{"formula": "reaction Al(N(CH3)2)2Cl* → Al(N(CH3)2)Cl* + N(CH3)2* on Al-terminated D023-ZrAl3(110)", "xc": "r2SCAN+rVV10//rev-vdW-DF2", "remark": "the same calculation in rev-vdW-DF2 missed its lab check", "reaction barrier measured from the adsorbed reactant [eV]": 0.73, "transition-state energy referenced to the vapor-phase reactant [eV]": -2.46}
{"formula": "dissociation of adsorbed (CH3)3CNH2 into adsorbed CH3C(CH2)(CH3)NH2 and H on (CH3)3CN-precovered Mo(110) (2.9 (CH3)3CN per nm²)", "case": "cell cross-section 1.75 nm^2", "xc": "rev-vdW-DF2", "remark": "this method missed its lab check on clean surfaces' barriers", "reaction barrier measured from the adsorbed reactant [eV]": 0.79, "transition-state energy referenced to the vapor-phase reactant [eV]": 0.37}
{"formula": "CO loss from adsorbed Rh(hfac)(CO)2, Rh(hfac)(CO)2* → Rh(hfac)(CO)* + CO*, on Rh(111) at an Al precoverage of 11.4 nm⁻²", "case": "1.57 nm² cell, hfac: hexafluoroacetylacetonate", "xc": "rev-vdW-DF2", "remark": "this method missed its lab check on clean surfaces' barriers; the surface itself rearranges; it may split as it lands; the layer has a lower arrangement that the search missed; the search may have missed a lower arrangement of the layer", "reaction barrier measured from the adsorbed reactant [eV]": 0.57}
{"formula": "Al(CH3CH(CH2)CH3)2(C5H5)_ads → Al(CH3CH(CH2)CH3)2_ads + C5H5_ads on the Al-terminated NiAl (100) surface", "xc": "r2SCAN+rVV10//rev-vdW-DF2", "remark": "the same calculation in rev-vdW-DF2 missed its lab check; a bond is so stretched that an adsorbate may be little more than its pieces; an adsorbate's ring lies on the surface, and has nearly left its metal; the barrier may be far too high, as the path may not begin at the reactant's lowest pose; the path may not begin at the reactant's pose", "reaction barrier measured from the adsorbed reactant [eV]": 1.36}
{"formula": "surface decomposition of Ir(CH2CH)* to Ir* + CH2CH* over Ir(100)", "xc": "r2SCAN+rVV10//rev-vdW-DF2", "remark": "the same calculation in rev-vdW-DF2 missed its lab check", "reaction barrier measured from the adsorbed reactant [eV]": 0.45}
{"formula": "RuCl4* dissociation to RuCl3* + Cl* on Al/Ru(0001) with 13.8 Al atoms/nm²", "case": "cell cross-section 1.02 nm^2", "xc": "optB88-vdW//rev-vdW-DF2", "remark": "the same calculation in rev-vdW-DF2 missed its lab check on clean surfaces' barriers; further bonds break past the saddle", "reaction barrier measured from the adsorbed reactant [eV]": 0.39, "transition-state energy referenced to the vapor-phase reactant [eV]": -5.52, "change in apparent activation energy relative to the clean surface, both measured from the gas phase [eV]": 0.25}
{"formula": "the reaction SiH3CH3* → CH3* + SiH3* on Si-terminated tetragonal MoSi2(112) precovered with 3.6 (Cp) per nm²", "case": "1.65 nm² cell", "xc": "rev-vdW-DF2", "remark": "this method missed its lab check on clean surfaces' barriers; the barrier may be too high, as the path starts above the reactants' lowest state; the layer rearranges into a higher form than its reference, and a lower one may exist; the search may have missed a lower arrangement of the layer", "reaction barrier measured from the adsorbed reactant [eV]": 2.55, "transition-state energy referenced to the vapor-phase reactant [eV]": 2.25}
{"formula": "surface reaction CH2NH* → CH2N* + H* over η2-CuAl(001) (Al/Cu termination, b < c < a setting)", "xc": "rev-vdW-DF2", "remark": "this method missed its lab check", "reaction barrier measured from the adsorbed reactant [eV]": 1.88, "transition-state energy referenced to the vapor-phase reactant [eV]": -0.30}
{"formula": "reaction Cu(hfac)(cod)* → Cu(cyclo[CH2CH2CHCHCH2CHCHCH])(hfac)* + H* on Al-terminated θ-CuAl2(001) precovered with 1.6 hfac per nm²", "case": "1.83 nm² cell, cod: 1,5-cyclooctadiene, hfac: hexafluoroacetylacetonate", "xc": "optB88-vdW//rev-vdW-DF2", "remark": "the same calculation in rev-vdW-DF2 missed its lab check on clean surfaces' barriers; the surface itself rearranges; the layer rearranges into a higher form than its reference, and a lower one may exist; an adsorbed state may be short-lived; it may split as it lands; the barrier may be far too high, as the path may not begin at the reactant's lowest pose; the barrier may be too low, as DFT didn't follow the whole path", "reaction barrier measured from the adsorbed reactant [eV]": 1.86}
{"formula": "the reaction Ti(N(CH3)2)2Cl2* → Ti(CH3NCH2)(N(CH3)2)Cl2* + H* on Al-terminated Al3Ti(110) precovered with 7.1 CH3 per nm²", "case": "1.4 nm² cell", "xc": "rev-vdW-DF2", "remark": "this method missed its lab check on clean surfaces' barriers; an adsorbed state may be short-lived; the layer has a lower arrangement that the search missed; the program warned about an electronic state; the search may have missed a lower arrangement of the layer; the layer is metastable", "reaction barrier measured from the adsorbed reactant [eV]": 1.87}
{"formula": "reaction Ru(tmm)(CO)3* → Ru(CH2C(CH)CH2)(CO)3* + H* on Al-terminated RuAl(100) precovered with 22.3 Ru per nm²", "case": "1.61 nm² cell, tmm: trimethylenemethane", "xc": "rev-vdW-DF2", "remark": "this method missed its lab check on clean surfaces' barriers; an adsorbed state may be short-lived; it may split as it lands; the program warned about an electronic state; the search may have missed a lower arrangement of the layer", "reaction barrier measured from the adsorbed reactant [eV]": 0.41}
{"formula": "the reaction SiCl4* → SiCl3* + Cl* on Si-terminated PtSi(011) (axes b < a < c) precovered with 17.7 Pt per nm²", "case": "1.58 nm² cell", "xc": "RPBE//rev-vdW-DF2", "remark": "the saddle is mainly another motion than the bond's breaking; the reactant is unbound in this method, so this means little", "reaction barrier measured from the adsorbed reactant [eV]": 0.33}
{"formula": "surface reaction NiCl2_ads → NiCl_ads + Cl_ads on NiSi(010) terminated by both Ni and Si atoms (axis convention b < a < c)", "xc": "r2SCAN+rVV10//rev-vdW-DF2", "remark": "the same calculation in rev-vdW-DF2 missed its lab check; the saddle has no imaginary mode on a rigid slab; it probably has a faster way to split", "reaction barrier measured from the adsorbed reactant [eV]": 0.05, "transition-state energy referenced to the vapor-phase reactant [eV]": -3.67}